[ωB97M-V//r²SCAN+rVV10] amorphous HfO2 with 6.7×10¹⁴ OH/cm², inhibitor layer of pyridine (bound by pyridine → pyridine*), slab cell with a surface area of 1.19 nm² (remark: r2SCAN+rVV10 missed its lab check on layers' densities and losses; one more molecule would fit; one patch of a glass that a learned potential made; this layer may not form): reaction energy per additional molecule on increasing the coverage from 0.8 to 1.7 nm⁻² = -0.92 eV, reaction energy per additional molecule on increasing the coverage from 1.7 to 2.5 nm⁻² = -0.68 eV